Computed values

| formula | case | functional | remark | ground-state charge state in the p-type limit (EF at the Si VBM) [e] | defect charge state with the Fermi level at the Si conduction band edge [e] |
|---|---|---|---|---|---|
| Cu_Si in the vicinity of the SiO2/Si(001) interface | z = 3.6 Å into Si, with z = 0 at interface 1 | HISS | one site in one model; shallow levels aren't counted | 1 | -2 |